Simulation summary

Calculations on Sc2IrO6 (scandium iridium oxide) in P321, no. 150 with r²SCAN yield a largest atomic moment of 1.15 μB, a magnetisation of 0.00 T and a lead of parallel spins over the best other order of -54 meV per magnetic atom.
With PBEsol, we obtain for a (111) slab of intermetallic HfZn2Al in P4/mmm, no. 123 a work function of 4.2 eV.